Computed values

adsorbed ZrCl4 on 4H-SiC(000-1):H with every surface C site bearing one H, molecular adsorbate, areal density 1.02 nm⁻²; r2SCAN+rVV10 (remark: not checked against measurements); adsorption energy (negative if bound): -0.39 eV
reaction NiCp(NO)* + H* → Ni(NO)* + CpH* on Ni/Si-terminated NiSi(010) (axes b < a < c); harmonic transition-state theory on RPBE//rev-vdW-DF2 (remark: the path may rise further; only an estimate, as no saddle converged); log10 of the forward rate constant in s⁻¹ (200 °C, per site at unit coverages): -0.8; log10 of the forward rate constant in s⁻¹ (300 °C, per site at unit coverages): 1.5; log10 of the forward rate constant in s⁻¹ (400 °C, per site at unit coverages): 3.2; log10 of the backward rate constant in s⁻¹ (300 °C, per site at unit coverages): 1.8
monoclinic hafnium oxide, (S(O)–V(O)) defect complex, lowest-energy structure taken separately for each charge; DFT-HSE06 (remark: not checked against measurements); lowest principal value of the elastic dipole (positive if it expands the crystal) (charge +2, Fermi level at the valence band top): 6.4 eV; middle principal value of the elastic dipole (positive if it expands the crystal) (charge +2, Fermi level at the valence band top): 11.9 eV; highest principal value of the elastic dipole (positive if it expands the crystal) (charge +2, Fermi level at the valence band top): 16.3 eV
polar orthorhombic (Pca21) ZrO2 with Ba on 6.25% of the cation sites and compensating vacancies on 3.12% of the O sites, (111) film at -2% biaxial strain, one quasi-random Zr30Ba2O62 cell, uniform polarization reversal with oxygen crossing the cation planes, through Pbcm; HSE06 on r2SCAN+rVV10 geometries; computed band gap (at the transition state): 4.9 eV
indium nitride (InN) (P63mc, No. 186), Na interstitial at the (10-10) IDB* inversion domain boundary, q = +1; DFT-r2SCAN (remark: not checked against measurements); segregation energy (on the lowest site in the fault, negative if bound): -0.655 eV
BePd3 (Cmcm, No. 63); DFT-r2SCAN (remark: not checked against measurements); electron-phonon coupling constant λ: 0.142; transport electron-phonon coupling constant λ_tr (along a): 0.129; transport electron-phonon coupling constant λ_tr (along b): 0.137; transport electron-phonon coupling constant λ_tr (along c): 0.151; logarithmic average phonon energy ω_log: 14.2 meV
surface reaction Ir(CH2CHCH2)3(ads) → Ir(CH2CHCH2)2(ads) + CH2CHCH2(ads) on NH-covered Ir(111) (5.6 NH per nm²), supercell area of 1.61 nm²; harmonic transition-state theory on optB88-vdW//rev-vdW-DF2 (remark: the same calculation in rev-vdW-DF2 missed its lab check on clean surfaces' barriers; the layer has a lower arrangement that the search missed; the search may have missed a lower arrangement of the layer; any barrier to entering the layer is left out; no saddle, and the path may rise further; may be too fast, as any rise to the separated fragments isn't counted); log10 of the reaction probability per collision from the gas (300 °C, if the layer doesn't block it): -4.6
solid Tb(bipy)(hfac)3, molecular crystal, space group P-1, 4 formula units per primitive cell, an ordered model of a disordered crystal; rev-vdW-DF2 (remark: this method missed its lab check on differences between like compounds; this functional's sublimation energies depend on the pseudopotentials); static sublimation energy (no vibrations): 166.0 kJ/mol; sublimation enthalpy at 298 K (estimated as the static energy minus 2RT): 161.1 kJ/mol; energy to separate the crystal into unrelaxed molecules: 181.8 kJ/mol; energy change of a free molecule on relaxing from its shape in the crystal: -15.8 kJ/mol
near-interface V_Ga at the Al2O3/In0.5Ga0.5As(001) interface, As-terminated, 2.4 Å into the In0.5Ga0.5As from interface 1, the upper As-terminated (001) face of In0.5Ga0.5As against Al2O3, at a site bonded to 4 As, Fermi level at the VBM of In0.5Ga0.5As, against α-Ga; HISS (remark: one site in one model; includes a wider rearrangement of the stack; not converged with the cell's size; a hybrid's energy for a metal is a doubtful reference; not checked against measurements); formation energy (charge -1): 2.32 eV; formation energy (charge -3): 4.20 eV
hexagonal La2O3 (P-3m1), Al on La's site next to Ge on La's site, charge -3, at a 4-fold site of O, C1 symmetry, local vibrational mode: the 2nd highest of 4, mainly a stretch of O-Al; DFT-r2SCAN; share of the mode's kinetic energy (on an O 1.79 Å from the defect's Al): 0.52; share of the mode's kinetic energy (on an O 1.80 Å from the defect's Al): 0.23; share of the mode's kinetic energy (on the defect's Al): 0.19; share of the mode's kinetic energy (on an O 1.75 Å from the defect's Al): 0.03
gas-phase dissociative ionization e⁻ + ZnEt2(NH3) → ZnEt(NH3) + C2H5⁺ + 2 e⁻; CCSD(T)//ωB97X-D3(BJ) (remark: not checked against measurements); thermochemical threshold energy at 0 K: 11.09 eV
interfacial P replacing Sc in the CSL-matched Al3Sc(111)/AlN(000-1) interface with N-terminated wurtzite AlN, 1 solute per 1.16 nm², 4:13 surface unit cell match, twist angle 13.9°, AlN strain 3.2% and 3.2%; DFT-r2SCAN (remark: not checked against measurements; an idealized interface, with no sites tried inside the AlN; the solute relaxes over 1 Å off that site); segregation energy from a substitutional site in bulk Al3Sc (negative if bound) (most stable site): -1.87 eV
substitutional CH at the S site in a freestanding GaS monolayer; DFT-HSE06 (remark: such values missed their lab check); transition level above valence band (+1/0): 0.69 eV; transition level below conduction band (+1/0): 2.55 eV; transition level relative to the vacuum level (+1/0): -6.09 eV; transition level above valence band (0/-1): 0.93 eV; transition level below conduction band (0/-1): 2.31 eV; transition level relative to the vacuum level (0/-1): -5.84 eV
RuTi (Pm-3m, No. 221), vacancy-mediated Cd diffusion, at a Ru lattice site with a paired Ru vacancy, rich limits bounded by the pure elements or by spontaneously forming vacancies, no competing compounds included; RPBE on r2SCAN geometries (remark: the same calculation in r2SCAN missed its lab check; an upper bound; diffusion in real samples may be far faster); activation energy of diffusion with equilibrium vacancies (Ru-rich): 6.19 eV; activation energy of diffusion with equilibrium vacancies (Ti-rich): 4.70 eV
ruthenium (Ru) (P63/mmc, No. 194), interstitial Ar (Ar(i)) diffusion, highest TS for 2D diffusion in the (001) plane, Ar coordination: 7 Ru; DFT-r2SCAN (remark: rough, from a coarse k-mesh); relaxation volume: 23.6 Å³
Mo(NH3)(CO)6* dissociation to Mo(CO)6* + NH3* on β-Mo2N(001) (Mo/N termination); harmonic transition-state theory on optB88-vdW//rev-vdW-DF2 (remark: the same calculation in rev-vdW-DF2 missed its lab check on barriers; the program warned about an electronic state; only an estimate, as no saddle converged); log10 of the backward rate constant in s⁻¹ (300 °C, per site at unit coverages): -9.5